DFT results

reaction Co(CO)₃(NO)* → Co(CO)₂(NO)* + CO* on Al/Co-terminated CoAl(110) precovered with 3.3 C₂H₅ per nm², 0.91 nm² cell; rev-vdW-DF2 (remark: the saddle has no imaginary mode on a rigid slab; further bonds break past the saddle); d(Co–C) at the transition state for the bond being cleaved 2.33 angstrom; Q_ads^TS (Bader, net) -2.23 e; zero-point energy correction to the forward activation energy -0.01 eV